Computed values

Compound, Symmetry, System, Functional, Remark, Result
W2Mo3Ni, Pmmm, -, HSE06, without LO-TO splitting, highest zone-center phonon 247 cm-1
C9H5N, P-1, at 0.5 GPa, AK13, -, calculated band gap 3.14 eV